DFT results

compound & case & method & remark & result \\
\hline
amorphous InGaZnO$_{4}$ generated with a cooling rate of 3 K/ps & O atom (bonded to 2 Ga and 1 Zn; 3.85 Å from the defect) at interstitial H (charge -1; as a hydroxyl; nearest metals Ga at 2.4 Å, Zn at 2.4 Å, In at 2.5 Å, In at 2.8 Å and Ga at 3.3 Å) & r2SCAN & such values missed their lab check; a learned potential made the glass; it may ionize in a larger cell; metals trap two of the electrons, and in HSE06 such forms are almost never as stable as charge +1; includes a lasting rearrangement of the glass; the sign means little, as η is near 1 & NQCC C_Q for ¹⁷O -5.34 MHz; quadrupole asymmetry parameter η 0.98 \\
In-Ga-Zn oxide (amorphous, 3:1:1 metal atomic ratio) & O atom (bonded to 2 In and 1 Ga at 1.86 to 2.18 Å) (the lower in coupling of 2 such), quenched structure 5, no defects & HSE06 on r2SCAN geometries & such values missed their lab check; a learned potential made the glass & NQCC C_Q for ¹⁷O 5.15 MHz \\
amorphous Ga$_{2}$O$_{3}$ & O atom (bonded to 3 Ga at 1.86 to 1.90 Å) (the 3rd highest in coupling of 4 such), quenched structure 7, no defects & HSE06 on r2SCAN geometries & such values missed their lab check; a learned potential made the glass & NQCC C_Q for ¹⁷O 6.02 MHz \\
amorphous oxide of In and Ga in the atomic ratio 1:2 & O atom (bonded to 1 In and 2 Ga; to 2 In and 2 Ga without the defect; 3.95 Å from the defect) at interstitial H (charge -1; as H on metal; nearest metals In at 1.8 Å, In at 2.0 Å, Ga at 2.7 Å, Ga at 2.9 Å and Ga at 3.0 Å) & r2SCAN & such values missed their lab check; a learned potential made the glass; usually not the lowest form at this charge & NQCC C_Q for ¹⁷O 3.96 MHz; quadrupole asymmetry parameter η 0.87 \\
amorphous Ga-Zn oxide (Ga:Zn = 1:1) & O atom (bonded to 2 Ga and 1 Zn; 2.42 Å from the defect) at interstitial H (charge +1; as a hydroxyl; nearest metals Ga at 2.4 Å, Zn at 2.7 Å, Ga at 2.8 Å, Zn at 2.8 Å and Ga at 3.4 Å) & HSE06 on r2SCAN geometries & such values missed their lab check; a learned potential made the glass & NQCC C_Q for ¹⁷O 5.14 MHz \\
amorphous In-Zn oxide (In:Zn = 1:2) & O atom (bonded to 2 In and 2 Zn at 1.98 to 2.22 Å) (the higher in coupling of 2 such), defect-free, quenched sample 7 & r2SCAN & such values missed their lab check; a learned potential made the glass & NQCC C_Q for ¹⁷O 2.75 MHz; quadrupole asymmetry parameter η 0.52 \\
In-Ga-Zn oxide (amorphous, 1:1:2 metal atomic ratio) & O atom (bonded to 1 In and 2 Ga; 2.80 Å from the defect) at an O vacancy (charge 0; the missing O was bonded to 1 Ga and 3 Zn; nearest metals Ga at 1.4 Å, Zn at 1.7 Å, Zn at 1.7 Å, Zn at 2.3 Å and Zn at 3.3 Å) & HSE06 on r2SCAN geometries & such values missed their lab check; a learned potential made the glass & NQCC C_Q for ¹⁷O 6.03 MHz \\
amorphous oxide of Ga and Zn in the atomic ratio 5:1 & O atom (bonded to 3 Ga; 2.64 Å from the defect) at interstitial H (charge +1; as a hydroxyl; nearest metals Ga at 2.4 Å, Ga at 2.5 Å, Ga at 2.5 Å, Zn at 3.0 Å and Ga at 3.1 Å) & HSE06 on r2SCAN geometries & such values missed their lab check; a learned potential made the glass & NQCC C_Q for ¹⁷O 5.89 MHz \\
amorphous oxide of In and Ga in the atomic ratio 1:5 & O atom (bonded to 3 Ga; 2.97 Å from the defect) at an O vacancy holding one H (charge -1; as H on metal; the missing O was bonded to 3 Ga; nearest metals Ga at 1.6 Å, Ga at 1.8 Å, Ga at 2.5 Å, Ga at 3.4 Å and Ga at 3.6 Å) & LAK on r2SCAN geometries & such values missed their lab check; a learned potential made the glass; metals trap two of the electrons, and in HSE06 such forms are almost never as stable as charge +1 & NQCC C_Q for ¹⁷O 4.53 MHz \\
amorphous oxide of In and Ga in the atomic ratio 2:1 & O atom (bonded to 3 In and 1 Ga; 2.77 Å from the defect) at an O vacancy holding one H (charge -1; as H on metal; the missing O was bonded to 1 In and 2 Ga; nearest metals Ga at 1.8 Å, Ga at 2.0 Å, In at 2.4 Å, Ga at 2.8 Å and In at 3.1 Å) & r2SCAN & such values missed their lab check; a learned potential made the glass; it may ionize in a larger cell; metals trap two of the electrons, and in HSE06 such forms are almost never as stable as charge +1 & NQCC C_Q for ¹⁷O 2.67 MHz; quadrupole asymmetry parameter η 0.33 \\
In-Ga-Zn oxide (amorphous, 2:3:1 metal atomic ratio) & O atom (neighbours Zn at 1.93 Å (which has 4 O), Ga at 2.01 Å (5 O), Ga at 2.09 Å (5 O), In at 2.16 Å (5 O); 2.53 Å from the defect) at an O vacancy holding one H (charge +1; as H on metal; the missing O was bonded to 2 In, 1 Ga and 1 Zn; nearest metals Ga at 2.1 Å, In at 2.2 Å, Zn at 2.3 Å, In at 2.9 Å and Ga at 3.5 Å) & LAK on r2SCAN geometries & such values missed their lab check; a learned potential made the glass & NQCC C_Q for ¹⁷O 1.96 MHz; quadrupole asymmetry parameter η 0.66 \\
amorphous oxide of In and Zn in the atomic ratio 2:1 & O atom (bonded to 2 In and 2 Zn; 3.86 Å from the defect) at an O vacancy with one H 3.8 Å away (charge -1; as H on metal; the missing O was bonded to 3 In and 1 Zn; the metals nearest to the vacant site are Zn at 1.8 Å, In at 1.8 Å, In at 2.2 Å, Zn at 2.9 Å and In at 3.2 Å) & LAK on r2SCAN geometries & such values missed their lab check; a learned potential made the glass; it may ionize in a larger cell; metals trap two of the electrons, and in HSE06 such forms are almost never as stable as charge +1 & NQCC C_Q for ¹⁷O 2.19 MHz \\
amorphous oxide of In and Zn in the atomic ratio 5:1 & O atom (bonded to 3 In and 1 Zn at 2.06 to 2.27 Å), quenched structure 6, no defects & r2SCAN & such values missed their lab check; a learned potential made the glass & NQCC C_Q for ¹⁷O -0.87 MHz; quadrupole asymmetry parameter η 0.66 \\
amorphous oxide of Ga and Zn in the atomic ratio 2:1 & O atom (bonded to 2 Ga and 1 Zn; 3.11 Å from the defect) at an O vacancy holding one H (charge +1; as H on metal; the missing O was bonded to 2 Ga and 1 Zn; nearest metals Ga at 2.1 Å, Zn at 2.4 Å, Ga at 2.5 Å, Ga at 2.6 Å and Zn at 3.2 Å) & r2SCAN & such values missed their lab check; a learned potential made the glass & NQCC C_Q for ¹⁷O 5.36 MHz; quadrupole asymmetry parameter η 0.33 \\
In-Ga-Zn oxide (amorphous, 1:4:1 metal atomic ratio) & O atom (bonded to 1 In, 1 Ga and 1 Zn; 3.13 Å from the defect) at an O vacancy holding two H (charge +2; as one H on metal and a hydroxyl; the missing O was bonded to 1 In, 1 Ga and 1 Zn; nearest metals Ga at 2.1 Å, Zn at 2.2 Å, In at 2.7 Å, Ga at 2.8 Å and Zn at 3.1 Å) & r2SCAN & such values missed their lab check; a learned potential made the glass & NQCC C_Q for ¹⁷O 5.59 MHz; quadrupole asymmetry parameter η 0.55 \\
amorphous In-Zn oxide (In:Zn = 1:1) & O atom (bonded to 2 In and 2 Zn; 3.20 Å from the defect) at an O vacancy with one H 4.6 Å away (charge -1; as H on metal; the missing O was bonded to 3 In and 1 Zn; the metals nearest to the vacant site are In at 1.7 Å, In at 2.3 Å, In at 2.5 Å, In at 2.5 Å and Zn at 3.5 Å) & r2SCAN & such values missed their lab check; a learned potential made the glass; it may ionize in a larger cell; metals trap two of the electrons, and in HSE06 such forms are almost never as stable as charge +1; the sign means little, as η is near 1 & NQCC C_Q for ¹⁷O -1.82 MHz; quadrupole asymmetry parameter η 0.97 \\
amorphous oxide of Ga and Zn in the atomic ratio 1:5 & O atom (bonded to 4 Zn; 2.37 Å from the defect) at interstitial H (charge +1; as a hydroxyl; nearest metals Zn at 2.3 Å, Zn at 2.3 Å, Zn at 2.5 Å, Zn at 2.6 Å and Zn at 2.6 Å) & r2SCAN & such values missed their lab check; a learned potential made the glass & NQCC C_Q for ¹⁷O 2.86 MHz; quadrupole asymmetry parameter η 0.81 \\
In-Ga-Zn oxide (amorphous, 1:3:6 metal atomic ratio) & O atom (bonded to 1 In, 1 Ga and 2 Zn; 3.70 Å from the defect) at an O vacancy (charge +2; the missing O was bonded to 1 Ga and 2 Zn; nearest metals Zn at 2.3 Å, Zn at 2.4 Å, Zn at 2.9 Å, Ga at 3.0 Å and Ga at 3.1 Å) & LAK on r2SCAN geometries & such values missed their lab check; a learned potential made the glass; includes a lasting rearrangement of the glass; the sign means little, as η is near 1 & NQCC C_Q for ¹⁷O 1.88 MHz \\
In-Ga-Zn oxide (amorphous, 5:1:6 metal atomic ratio) & O atom (neighbours Ga at 1.86 Å (which has 4 O), In at 2.13 Å (4 O), In at 2.19 Å (5 O); 1.49 Å from the defect) at an O vacancy (charge +2; the missing O was bonded to 2 In and 1 Ga; nearest metals Ga at 1.8 Å, In at 2.4 Å, In at 2.6 Å, Zn at 3.2 Å and In at 3.5 Å) & LAK on r2SCAN geometries & such values missed their lab check; a learned potential made the glass & NQCC C_Q for ¹⁷O 5.49 MHz; quadrupole asymmetry parameter η 0.34 \\
amorphous oxide of Ga and Zn in the atomic ratio 1:2 & O atom (bonded to 1 Ga and 3 Zn; 3.13 Å from the defect) at interstitial H (charge -1; as H on metal; nearest metals Zn at 1.6 Å, Zn at 1.7 Å, Zn at 2.9 Å, Zn at 3.1 Å and Ga at 3.2 Å) & LAK on r2SCAN geometries & such values missed their lab check; a learned potential made the glass; usually not the lowest form at this charge & NQCC C_Q for ¹⁷O -2.48 MHz \\
In-Ga-Zn oxide (amorphous, 4:1:1 metal atomic ratio) & O atom (bonded to 2 In and 1 Ga; 3.45 Å from the defect) at interstitial H (charge -1; as H on metal; nearest metals Ga at 1.6 Å, In at 2.8 Å, In at 3.1 Å, In at 3.3 Å and Ga at 3.3 Å) & LAK on r2SCAN geometries & such values missed their lab check; a learned potential made the glass; usually not the lowest form at this charge & NQCC C_Q for ¹⁷O 4.97 MHz \\
amorphous In-Zn oxide (In:Zn = 1:3) & O atom (bonded to 3 Zn at 1.85 to 1.89 Å), defect-free, quenched sample 6 & r2SCAN & such values missed their lab check; a learned potential made the glass & NQCC C_Q for ¹⁷O 4.61 MHz; quadrupole asymmetry parameter η 0.60 \\
amorphous oxide of In and Ga in the atomic ratio 3:1 & O atom (bonded to 3 In and 1 Ga; 3.43 Å from the defect) at an O vacancy holding two H (charge 0; as two H on metals; the missing O was bonded to 3 In and 1 Ga; nearest metals Ga at 2.1 Å, In at 2.2 Å, In at 2.2 Å, In at 2.3 Å and In at 3.6 Å) & LAK on r2SCAN geometries & such values missed their lab check; a learned potential made the glass & NQCC C_Q for ¹⁷O -2.24 MHz \\
In-Ga-Zn oxide (amorphous, 1:1:4 metal atomic ratio) & O atom (bonded to 1 In, 2 Ga and 1 Zn; 2.83 Å from the defect) at an O vacancy holding one H (charge -1; as H on metal; the missing O was bonded to 1 In and 2 Zn; nearest metals Zn at 1.6 Å, Zn at 1.8 Å, In at 1.8 Å, In at 2.8 Å and Zn at 2.8 Å) & r2SCAN & such values missed their lab check; a learned potential made the glass; metals trap two of the electrons, and in HSE06 such forms are almost never as stable as charge +1 & NQCC C_Q for ¹⁷O 3.60 MHz; quadrupole asymmetry parameter η 0.40 \\
amorphous In-Ga-Zn oxide (In:Ga:Zn = 2:1:3) & O atom (bonded to 2 In and 1 Zn; 3.75 Å from the defect) at an O vacancy holding one H (charge -1; as H on metal; the missing O was bonded to 2 In and 2 Zn; nearest metals Zn at 1.7 Å, In at 1.8 Å, Zn at 2.0 Å, In at 2.4 Å and In at 3.5 Å) & HSE06 on r2SCAN geometries & such values missed their lab check; a learned potential made the glass; it may ionize in a larger cell; metals trap two of the electrons, and in HSE06 such forms are almost never as stable as charge +1 & NQCC C_Q for ¹⁷O -5.14 MHz \\
amorphous oxide of In and Ga in the atomic ratio 1:1 & O atom (bonded to 4 Ga; 3.24 Å from the defect) at interstitial H (charge -1; as H on metal; nearest metals Ga at 1.5 Å, In at 2.3 Å, Ga at 3.2 Å, In at 3.3 Å and Ga at 3.3 Å) & LAK on r2SCAN geometries & such values missed their lab check; a learned potential made the glass; usually not the lowest form at this charge & NQCC C_Q for ¹⁷O 3.94 MHz \\
In-Ga-Zn oxide (amorphous, 3:2:1 metal atomic ratio) & O atom (bonded to 2 In and 2 Ga; 3.95 Å from the defect) at an O vacancy holding two H (charge +2; as one H on metal and a hydroxyl; the missing O was bonded to 2 In and 1 Ga; nearest metals In at 2.0 Å, In at 2.1 Å, Ga at 2.8 Å, Ga at 3.0 Å and Ga at 3.4 Å) & HSE06 on r2SCAN geometries & such values missed their lab check; a learned potential made the glass & NQCC C_Q for ¹⁷O -2.19 MHz \\